r2SCAN+rVV10 run on La3P4Y [Cmmm] finished: La 5d orbital occupancy per atom = 1.9, La 4f orbital occupancy per atom = 0.2, centroid of the occupied La 4f PDOS (E_F = 0) = -1.22 eV, Y 4d orbital occupancy per atom = 1.8, P 3p orbital occupancy per atom = 4.0, centroid of the occupied P 3p PDOS (E_F = 0) = -1.63 eV
r²SCAN run on Al4AuPtY2 [Amm2] finished: Al 3p orbital occupancy per atom = 2.3, centroid of the occupied Al 3p PDOS (E_F = 0) = -3.24 eV
r2SCAN+rVV10 run on C15H12N4O [P-1] finished: N 2p orbital occupancy per atom = 3.3, occupied N 2p band centre relative to the VBM = -3.79 eV
r2SCAN+rVV10 run on F2H4N2Si [C2/m] finished: Si 3p orbital occupancy per atom = 1.0, occupied Si 3p band centre relative to the VBM = -4.68 eV, N 2p orbital occupancy per atom = 4.4, occupied N 2p band centre relative to the VBM = -4.08 eV, H 1s orbital occupancy per atom = 0.4, occupied H 1s band centre relative to the VBM = -5.73 eV
r2SCAN+rVV10 run on MnTa2Se6 [C2/m] finished: Mn 3d orbital occupancy per atom = 5.3, centroid of the occupied Mn 3d PDOS (E_F = 0) = -3.64 eV, Ta 5d orbital occupancy per atom = 3.8, Se 4p orbital occupancy per atom = 4.4, centroid of the occupied Se 4p PDOS (E_F = 0) = -3.47 eV
r2SCAN+rVV10 run on Na2PbSeTe [Cmcm] finished: Pb 6s orbital occupancy per atom = 1.9, occupied Pb 6s band centre relative to the VBM = -7.75 eV, Pb 6p orbital occupancy per atom = 1.7, Te 5s orbital occupancy per atom = 1.8, occupied Te 5s band centre relative to the VBM = -10.64 eV, Te 5p orbital occupancy per atom = 5.1
r²SCAN run on Ca2ZnAl6 [C2/m] finished: Zn 3d orbital occupancy per atom = 9.9, centroid of the occupied Zn 3d PDOS (E_F = 0) = -7.76 eV, Al 3p orbital occupancy per atom = 2.5, centroid of the occupied Al 3p PDOS (E_F = 0) = -3.28 eV
r²SCAN run on Y6Al2N [Fm-3m] finished: Y 4d orbital occupancy per atom = 2.0, centroid of the occupied Y 4d PDOS (E_F = 0) = -1.74 eV, Al 3p orbital occupancy per atom = 2.5, centroid of the occupied Al 3p PDOS (E_F = 0) = -1.73 eV, N 2p orbital occupancy per atom = 4.1, centroid of the occupied N 2p PDOS (E_F = 0) = -4.40 eV